First-principles data

Mo5Al3 (space group #140); DFT-r2SCAN; average volume per atom: 15 A^3/atom
Al2Zn (space group I4/mcm), at 9 GPa; DFT-PBEsol; electronic DOS in a window of about ±0.2 eV centered on the Fermi energy: 0.322 states/eV per atom
ZrSiSe4 (space group P-4m2), at 2 GPa; DFT-PBEsol; electronic DOS in a window of about ±0.2 eV centered on the Fermi energy: 0.185 states/eV per atom
MgZn2O3 (space group P3m1), -1.5% biaxial strain in the (0001) plane; DFT-PBE; hole conductivity effective mass (directional harmonic mean): 0.822 mₑ; strain energy per atom: 3.838 meV/atom; mean in-plane stress (negative in compression): -3.241 GPa